First-principles data

gallium nitride, antimony on the nitrogen site (SbN), N↑ − N↓ equivalent to 1 μB at q = +3 and 2 μB at q = +2
functional: HSE
remark: the spin is unsure; a lower electronic state was found; one vibration describes it poorly; from an extrapolated curve; such barriers missed their lab check, and real ones can be far lower
electron capture barrier E_b (classical, CCD, initial charge state q = +3): 0.46 eV

monoclinic hafnium oxide [No. 14], iridium at an interstitial site (Irᵢ), N↑ − N↓ equivalent to 0 μB at q = +3 and 1 μB at q = +2
functional: r²SCAN
remark: a lower electronic state was found; the host also self-traps holes; such barriers missed their lab check, and real ones can be far lower
classical hole trapping barrier from configuration-coordinate potential energy curves, defect charge +2 before capture: 0.07 eV
E_b (Marcus), hole capture, q = +2: 0.09 eV

germanium, zinc at an interstitial site (Znᵢ), N↑ − N↓ equivalent to 0 μB at q = +2 and 1 μB at q = +1
functional: DD-r²SCAN
remark: such barriers missed their lab check, and real ones can be far lower
classical hole trapping barrier from configuration-coordinate potential energy curves, defect charge +1 before capture: 0.00 eV
E_b (Marcus), hole capture, q = +1: 0.00 eV

IGZO [No. 10], sulfur on the oxygen site (SO), ordered-cation cell, O site, neighbours 1 Ga + 3 In, d_avg = 2.15 Å, M = 1 μB (q = +1), M = 0 μB (q = 0), metastable at q = +1
functional: HISS
remark: one charge is never the lowest (negative U); such barriers missed their lab check, and real ones can be far lower
electron capture barrier E_b (classical, CCD, initial charge state q = +1): 0.61 eV
activation barrier for capture of an electron at charge +1, Marcus model: 1.14 eV
classical hole trapping barrier from configuration-coordinate potential energy curves, defect charge 0 before capture: 0.00 eV
E_b (Marcus), hole capture, q = 0: 0.00 eV

monoclinic ZrO2 [P21/c], Mo on Zr's site, net spin 0 μB at charge +2 and 1 μB at charge +1
functional: HISS
remark: the host also self-traps holes; such barriers missed their lab check, and real ones can be far lower
classical hole trapping barrier from configuration-coordinate potential energy curves, defect charge +1 before capture: 0.52 eV
E_b (Marcus), hole capture, q = +1: 0.38 eV

silicon, gallium on a lattice site adjacent to platinum on a lattice site (GaSi–PtSi), N↑ − N↓ equivalent to 1 μB at q = 0 and 0 μB at q = -1
functional: HSE
remark: the spin is unsure; from an extrapolated curve; such barriers missed their lab check, and real ones can be far lower
electron capture barrier E_b (classical, CCD, initial charge state q = 0): 0.07 eV

β-gallium oxide, carbon on the oxygen site (CO), O site type: 3 × Ga at mean 1.87 Å, spin polarization 0 μB at q = 0 and 1 μB at q = -1
functional: HISS
remark: one vibration describes it poorly; such barriers missed their lab check, and real ones can be far lower
electron capture barrier E_b (classical, CCD, initial charge state q = 0): 0.48 eV

beta-silicon nitride, rhodium at an interstitial site (Rhᵢ), N↑ − N↓ equivalent to 1 μB at q = -2 and 0 μB at q = -3
functional: DD-r²SCAN
remark: one charge is never the lowest (negative U); the same atoms are lower as another defect; such barriers missed their lab check, and real ones can be far lower
electron capture barrier E_b (classical, CCD, initial charge state q = -2): 0.04 eV
activation barrier for capture of an electron at charge -2, Marcus model: 0.10 eV